- Mo2NbSe4Te4Ti in Pm: HSE06 (remark: doubtful: it includes the strain energy of another functional's geometry) mixing enthalpy with respect to Pmm2 TiMo2NbSe8 and Pmm2 TiMo2NbTe8 4.190 meV per atom